Computed values

| formula | symmetry | system | theory | remark | result |
|---|---|---|---|---|---|
| orthorhombic BaPdF₅ | Immm | +1% biaxial strain parallel to (001) | PBEsol+DMFT | - | highest long-lived on-site d-electron moment in the paramagnetic (PM) phase 0.881 Bohr magnetons; instantaneous d-shell moment (maximum over sites) 1.160 Bohr magnetons |
| CH7N7O4 | Pc | +1.5% biaxial strain in the (001) plane, other dimensions held | LDA | - | calculated smallest valence-to-conduction band gap at the same k-point 2.477 eV |
| orthorhombic Ag₁₀Au₂In₃Ga | Pmmm | - | PBEsol | - | mean atomic volume 17.4 Å^3/atom |
| orthorhombic Au₂Ag₆Sb | Immm | - | r²SCAN | - | lattice parameter a 3.028 angstrom; cell length b 8.771 angstrom; unit-cell parameter c 12.42 angstrom; ρ 11.71 g/cm3; average nearest-neighbor distance 2.865 angstrom |
| Cr3IrN | Pm-3m | - | r²SCAN | doubtful | G_VRH 96.65 GPa; isotropic Young's modulus in the Voigt–Reuss–Hill (VRH) scheme 245.4 GPa; elastic tensor component C11 289.3 GPa; elastic tensor component C12 121.4 GPa; elastic tensor component C44 106.2 GPa; polycrystalline Poisson's ratio ν (Hill average) 0.270 |
| orthorhombic wolfram (W) | Cccm | - | r²SCAN | - | DOS within ~0.2 eV of E_F 0.911 states/eV per atom |
| rhombohedral UAu₂Sn | R3̄m | - | LDA (VWN) | - | calculated energy gap 0.00 eV |
| triclinic Co₈P₈Te₅Se₃ | P1 | - | PBEsol | doubtful: the gap is so narrow that the bands may be inverted | hole effective mass m_h* harmonically averaged over directions 0.483 m_e |
| Sc3AsS3 | Cm | - | evGW0@r²SCAN | - | onset energy of strong light absorption (abs. coeff. 10/μm) 3.885 eV; reflectance R at λ = 589 nm 15.32 %; refractive index at a wavelength of 589 nm 2.286; k at 589 nm 0.000; refractive index at a wavelength of 193 nm 2.402; k at 193 nm 1.495 |
| trigonal Au₂Pt₇ | P3̄1m | - | r²SCAN+rVV10 | - | calculated energy gap 0.00 eV |
| tetragonal VNbTaO₆ | P4₂nm | spin-restricted | HSE06 | - | calculated energy gap 0.00 eV |
| Ti2FeCoSb2 | R3m | - | MS2 | - | net magnetization 0.17 μB/atom |
| tetragonal CdPt₂Al | P4/mmm | - | PBEsol | - | compression modulus 178 GPa |
| WMoSe4 | P-6m2 | P-6m2 order with 50% unlike pairs | SevenNet-0+D3(BJ) (machine-learned potential) | - | mean atomic volume 20.1 Å^3/atom |
| rhombohedral LaYSbBi | R3m | - | PET-OMAD-S (machine-learned potential) | - | lowest optical phonon frequency at Γ (imaginary shown as negative) 82.44 cm⁻¹ |
| tetragonal MoCo₂Al₃ | P4/mmm | - | LDA | - | mean atomic volume 12.2 Å^3/atom |